We ran LDA on polar orthorhombic (Pca21) ZrO2 with Gd on 6.25% of the cation sites and compensating vacancies on 1.56% of the O sites ((111) film at +2% biaxial strain, one quasi-random Zr30Gd2O63 cell) (remark: not checked against measurements) and found that its orientationally averaged static dielectric constant, clamped cell is 32.9, its through-thickness static dielectric constant at fixed strain is 32.4, its direction-averaged optical permittivity is 5.40, its static dielectric constant for E ∥ a (long axis), clamped cell is 22.8, its clamped static relative permittivity along b is 30.6 and its ε33^S (static, polar axis c) is 45.4.
When dissociative ionization of gaseous Ti(NH2)2 by electron impact to give Ti(NH2) + NH2⁺ + 2 e⁻ is calculated with ωB97M-V//ωB97X-D3(BJ) (remark: not checked against measurements), the thermochemical reaction threshold ΔE(0 K) is 15.14 eV.